DFT results

Within r2SCAN meta-GGA, iron disulphide (FeS2) in Pnnm (with the lattice vectors of FeSe2) (remark: doubtful) is found to have an average nearest-neighbour interatomic distance of 2.364 Å.